First-principles data

Compound	Symmetry	Case	Method	Remark	Result
Fe₅Ni₆Ge	Immm	-	SevenNet-l3i5 (machine-learned potential)	-	volume 11.6 Å³/atom
SbAs₃Se₈	Cm	-	r2SCAN+D3(BJ)	-	crystallographic density Dx 5.311 g cm⁻³; mean nearest-neighbor separation 2.416 Å; lattice constant a 15.82 Å; unit-cell parameter b 3.899 Å; length of lattice vector c 12.04 Å; β (conventional cell) 124.5 °
CaYAgAl(110)	F-43m	7.7-Å-thick slab	EV93	-	electronic DOS in a window of about ±0.2 eV centered on the Fermi energy 0.735 states/eV per atom
Y₄PdAg₂Ga(10-10)	R-3m	5.8-Å-thick slab	DFT-r2SCAN	-	surface energy per unit area 1.18 J m-2
HfZr₂PtSe₈	P2/m	As at the Se position (next to 2 Pt and 1 Zr), sublattice concentration 1/16	DFT (LDA)	doubtful	total spin magnetic moment of the cell 0.245 μB; max. atomic spin moment ms 0.091 μB
LaPS	Pnma	Ge substituting for P, 1 in 8	optB88-vdW	doubtful	total spin magnetic moment of the cell 0.433 μB; max. atomic spin moment ms 0.082 μB
Cd₅Zn₃Se₆Te₂	R3m	Mg at the Zn position (site 1 of 3), sublattice concentration 1/9	DFT-HSE06	-	theoretical widest DOS gap near the Fermi level EF 0.667 eV; theoretical electronic gap between occupied and empty levels 0.667 eV
HgZn₂S₃	R3m	-	DFT (LDA)	-	conduction-band effective mass 0.08 m_0
Ga₆NSb₃As₂	Pm	-	DFT-PBEsol	-	volume 23.4 Å³/atom
Mo₃Re₂S₁₀	Cm	two-dimensional structure, 2 layers thick	DFT-r2SCAN	doubtful: the gap is so narrow that the bands may be crossed or inverted	theoretical smallest direct gap 0.329 eV
Y₃NbRu₄	P4/mmm	Co at the Ru position (8-fold site), sublattice concentration 1/16	DFT-r2SCAN	-	electronic DOS in a window of about ±0.4 eV centered on the Fermi energy 0.459 states/eV per atom
LaPtSbO₆	P312	-	r2SCAN+rVV10	doubtful	hole conductivity effective mass (directional harmonic mean) 2.153 m_0